Simulation summary

According to r2SCAN with HSE06 band edges, a N antisite on the O site (NO) in monosodium phosphoramidate (P63) (in equilibrium with the phases into which the crystal would decompose) has a formation energy (EF = Eg/2) of 1.92 eV.

At the r2SCAN with HSE06 band edges level, V on Ga's site in ZnInGaO4 (R3m) (in the growth that favours it most) shows a formation energy (EF = Eg/2) of -0.81 eV.

At the r2SCAN with HSE06 band edges level, interstitial H (H_{i}) in CdZnO2 (cadmium zinc oxide) (Pna21) (in the growth that favours it most) shows a formation energy (EF = Eg/2) of -0.23 eV.

According to r2SCAN with HSE06 band edges, K on Ba's site in BaW2TeO9 (P21) (in the growth that favours it most) has a formation energy (EF = Eg/2) of 0.62 eV.

According to r2SCAN with HSE06 band edges, Al on Ge's site in Sr2GeO4 (Fddd) (in the growth that favours it most) has a formation energy (EF = Eg/2) of 0.54 eV.

According to r2SCAN with HSE06 band edges, a Nb-for-Mo substitution (NbMo) in Cs5BiMo4O16 (cesium bismuth molybdenum oxide) (C2/c) (site 8f at 0.21 0.31 0.64, in the growth that favours it most) (remark: further charges may be stable) has a formation energy (EF = Eg/2) of 1.14 eV.

At the r2SCAN with HSE06 band edges level, a Pb antisite on the Zr site (PbZr) in orthorhombic PZO (in the growth that favours it most) shows a formation energy (EF = Eg/2) of 0.65 eV.

At the r2SCAN with HSE06 band edges level, a Te antisite on the Ge site (TeGe) in MgGeTeO6 (P-31c) (in equilibrium with the phases into which the crystal would decompose) (remark: further charges may be stable) shows a formation energy (EF = Eg/2) of 1.22 eV.

According to r2SCAN with HSE06 band edges, an Al-for-Ti substitution (AlTi) in TiSn9O20 (titanium tin oxide) (C2/m) (in the growth that favours it most) (remark: further charges may be stable) has a formation energy (EF = Eg/2) of 1.11 eV.

According to r2SCAN with HSE06 band edges, a La-for-Ba substitution (LaBa) in Ba2WO3F4 (Cc) (site 4a at 0 0.12 0, in the growth that favours it most) (remark: further charges may be stable) has a formation energy (EF = Eg/2) of -1.09 eV.

According to r2SCAN with HSE06 band edges, Mg on Sc's site in KSc2F7 (Cmmm) (in the growth that favours it most) (remark: further charges may be stable) has a formation energy (EF = Eg/2) of -0.62 eV.

At the r2SCAN with HSE06 band edges level, interstitial S (S_{i}) in KHfS2F (P21/m) (in the growth that favours it most) shows a formation energy (EF = Eg/2) of 0.77 eV.

According to r2SCAN with HSE06 band edges, Mg on In's site in Ba2In2O5 (Ima2) (site 4b at 0.25 0.56 0.03, in the growth that favours it most) has a formation energy (EF = Eg/2) of 0.63 eV.

According to r2SCAN with HSE06 band edges, a La-for-Ba substitution (LaBa) in BaSi2O2N2 (Pbcn) (in the growth that favours it most) (remark: further charges may be stable) has a formation energy (EF = Eg/2) of -0.30 eV.

At the r2SCAN with HSE06 band edges level, a substitutional manganese impurity at the yttrium site in YVO₄ (I4₁/amd, no. 141) (Δμ at the growth limit of lowest defect ΔH_f) (remark: further charges may be stable) shows a formation energy (EF = Eg/2) of 1.60 eV.

According to r2SCAN with HSE06 band edges, a N antisite on the O site (NO) in strontium cyanate (R3c) (site 18b at 0.14 0.43 0.81, in equilibrium with the phases into which the crystal would decompose) has a formation energy (EF = Eg/2) of 1.45 eV.

According to r2SCAN with HSE06 band edges, a vanadium-for-Ti substitution in rutile titania (P42/mnm) (in the growth that favours it most) has a formation energy (EF = Eg/2) of -0.01 eV.

According to r2SCAN with HSE06 band edges, Cl on O's site in TiSnO4 (I41md) (site 8b at 0 0.2 0.24, in the growth that favours it most) (remark: further charges may be stable) has a formation energy (EF = Eg/2) of 1.07 eV.

At the r2SCAN with HSE06 band edges level, interstitial Sr in SrCaF4 (R-3m) (in the growth that favours it most) (remark: further charges may be stable) shows a formation energy (EF = Eg/2) of -2.21 eV.

According to r2SCAN with HSE06 band edges, a Nb-for-W substitution (NbW) in Y6WO12 (yttrium tungsten oxide) (R-3) (in the growth that favours it most) has a formation energy (EF = Eg/2) of -0.26 eV.

According to r2SCAN with HSE06 band edges, a Gd-for-Y substitution (GdY) in Y2Mo4O15 (yttrium molybdenum oxide) (P21/c) (in the growth that favours it most) has a formation energy (EF = Eg/2) of 0.07 eV.

According to r2SCAN with HSE06 band edges, interstitial Li in Cu3N (Pm-3m) (in equilibrium with the phases into which the crystal would decompose) (remark: Its formation energy is below zero at every Fermi level, so either the crystal takes up this defect in bulk, or a competing phase that would limit it isn't listed) has a formation energy (EF = Eg/2) of -0.70 eV.

According to r2SCAN with HSE06 band edges, a K-for-Ba substitution (KBa) in barium zincate (P3121) (in the growth that favours it most) has a formation energy (EF = Eg/2) of -0.05 eV.

According to r2SCAN with HSE06 band edges, Gd on Ca's site in CaCu2O4 (I41/a) (in equilibrium with the phases into which the crystal would decompose) (remark: further charges may be stable) has a formation energy (EF = Eg/2) of -0.74 eV.